First-principles data

r²SCAN+rVV10 predicts that Ca5SrSe6 (C2/m) (remark: without LO-TO splitting) has a highest optical phonon frequency at Γ of 248 cm-1.